{"compound": "Ru2Cu7", "space_group": "No. 71", "method": "r²SCAN", "remark": "without LO-TO splitting", "top zone-centre optical mode [cm^-1]": 271}
{"compound": "SrO2", "space_group": "Pnma", "system": "-0.8% biaxial strain in the (001) plane", "method": "GGA-PBEsol", "threshold energy for strong absorption (10 per micrometer) [eV]": 5.548, "reflectance at 589 nm [%]": 8.003, "index of refraction at 589 nm": 1.789, "extinction coefficient at 589 nm": 0.000, "index of refraction at 193 nm": 2.088, "extinction coefficient at 193 nm": 0.227}